Calculated properties

crystal & case & method & remark & result \\
\hline
amorphous HfO₂ with 6.7 OH per 100 Å² of surface & reaction O-[C6H12BO2]* + Hf(NMe2)4 → O-Hf(NMe2)3* + [C6H12BO2]NMe2 (Hf(NMe2)4 = tetrakis(dimethylamido)hafnium) at a full inhibitor layer of pinacolborane (bound by HBpin + H* → BC6H12O2* + H2; 3.3 per nm²), less one molecule per cell,, slab cell with a surface area of 1.19 nm² & HSE06-D3(BJ)//r2SCAN+rVV10 & not checked against measurements; from a constrained structure, not a true saddle; one patch of a glass that a learned potential made; the true top may be higher & saddle-point energy relative to the isolated reactants 0.46 eV; activation energy from the adsorbed state 1.45 eV \\
bare W(110) surface & tetrakis(dimethylamido)hafnium adsorbed on a full inhibitor layer of diethyl disulfide (bound by Et2S2 → 2 C2H5S*; 2.7 per nm²), less one molecule per cell,, 1.48 nm² supercell, gas pressure 10 Pa & transition-state theory on r2SCAN+rVV10 & not checked against measurements; with estimated vibrations & base-10 logarithm of the equilibrium fractional coverage of the intact adsorbate at 250 °C, without reactions -7.3 \\